DFT results

With r2SCAN+rVV10, we obtain for the reaction Mo(CO)5* + H2 → Mo(CO)4(H2)* + CO on AlN(0001), with NH2 on three in four of the top Al atoms and NH3 on the rest, carrying the product of Mo(CO)6 → Mo(CO)5* + CO (in-plane cell area 1.00 nm²) (remark: the polar slab has an unscreened field; the saddle may be that of another motion) a dTS(Mo–H) of the bond formed in the reaction of 3.05 Å, a Mo–C separation at the saddle point for the bond that breaks of 4.31 Å and a TS imaginary frequency (lower bound) of 56 cm-1. Calculations on cubic (zinc blende) AlN with 6.25 cation% substitutional Be and compensating N vacancies (2.08% of N sites) (fully relaxed, single Al45Be3N47 SQS) with r2SCAN+rVV10 yield a mean Bader charge on Al atoms of 2.49 e, a mean Bader charge on Be atoms of 1.72 e and a mean Bader charge on N atoms of -2.49 e. With rev-vdW-DF2, we obtain for the reaction AlH(acac)* → Al(acac)* + H* on Ru(0001) (acac: acetylacetonate) (remark: this method puts whole depositions too far uphill) a ΔE_rxn (species adsorbed separately) of -0.18 eV. Calculations on interstitial O at the coincidence interface of B20 CoSi(001) with Ru(0001) (1 solute per 0.96 nm², 5:15 surface unit cell match, twist angle 11.6°, Ru strain 2.5% and -1.4%) with DFT (r2SCAN) (remark: not checked against measurements; an idealized interface, with no sites tried inside the Ru; may not be fully relaxed; the host has moments that may be an artifact; the interface was relaxed in a higher electronic state; the conductor would break within itself first) yield a free-surface segregation energy from an interstitial site in bulk CoSi (negative if bound) (solute on the Ru fracture surface) of -4.20 eV.